Computed values

- ZnGaInO₄, recoiling O atom, layered Ga/Zn-ordered structure (b < a < c), PKA bonded to 2 Ga and 2 Zn, 182-atom supercell at 0 K, recoil along [0.08 1 0.03], 40° from aiming at a bonded neighbour, passing 0.6 Å from the O atom 3.2 Å ahead: r2SCAN molecular dynamics (remark: this method missed its lab check in oxides; may be off, as a trajectory didn't conserve energy well; may depend on the k-points and the cell's size; from the kinematics of one head-on collision with a free atom) threshold H ion energy for any lasting displacement damage 73.5 eV, threshold He ion energy for any lasting displacement damage 25.6 eV, threshold B ion energy for any lasting displacement damage 17.0 eV, threshold F ion energy for any lasting displacement damage 16.5 eV, threshold Ar ion energy for any lasting displacement damage 20.1 eV, threshold As ion energy for any lasting displacement damage 28.3 eV